Computed values

Within r2SCAN+rVV10, La2GaSb3 (Pnma) (no spin) is found to have a V/N of 30.0 Å³ per atom.

Within r2SCAN, Ca$_3$Y$_2$Sb$_4$ (Cmcm) is found to have a V/N of 30.7 Å³ per atom.

Mn$_2$GeO$_4$ (I$\bar{4}$2d) was studied in HSE06, where its V/N equals 13.2 Å³ per atom.

La$_4$O$_5$ (P$\bar{3}$m1) was studied in r2SCAN+rVV10, where its V/N equals 19.3 Å³ per atom.